DFT results

According to DFT-r2SCAN, Si3Sn2Ge in Cm, no. 8 has an effective mass of electrons of 0.28 m0.
According to PET-MAD-S 1.6 (machine-learned potential), the (11-20) surface of AlB2-type ZrB2 in P6/mmm (7.9 Å film) has a surface energy γ of 3.34 J/m^2.
According to PW91, CaFeCoAs2 in I-4m2 has a density of states within about 0.2 eV of the Fermi energy of 0.541 states/eV per atom.
At the DFT-PBEsol level, the (11-20) surface of CuPt-ordered Ga2AsSb in R3m (6.3 Å film) shows a work function Φ of 4.79 eV.
According to DFT-PBEsol, a (110)-oriented surface of ordered Si0.5Sn0.25Ge0.25 in P4/mmm, no. 123 (5.4-Å-thick slab) has a work function Φ of 4.30 eV.
According to DFT-PBEsol, Ga3BNP3 in Amm2, no. 38 (remark: doubtful) has a Debye temperature from elastic constants of 549.8 K.
According to rVV10, Sc2Ge2Se2S3 in P3m1, no. 156 has a ΔEf of -1.16 eV/atom.
At the HSE06@PBE level, the (11-20) surface of CdZnSeTe in R3m (8.6 Å film) shows a valence band maximum below the vacuum level of 5.99 eV.
At the DFT-PBEsol level, a (11-20)-oriented surface of layered α-AlLiO2 (8.4-Å-thick slab) shows a calculated VBM–CBM gap of 3.54 eV.
At the PET-MAD-S 1.6+D3(BJ) (machine-learned potential) level, 3R-MoSeS in R3m shows a VRH shear modulus G of 37.16 GPa, a Hill-averaged Young's modulus of 87.68 GPa, a C11 of 189.6 GPa, a C12 of 40.31 GPa, a C13 of 8.04 GPa and a C33 of 39.26 GPa.
At the DFT (LDA) level, a (101)-oriented surface of Cu2Ca3O4Cl2 in I4/mmm, no. 139 (7.6-Å-thick slab) shows a work function Φ of 5.57 eV.
At the DFT-r2SCAN level, an atomically thin sheet of Hf3S4Se2 shows an electron affinity (EA) of 4.99 eV.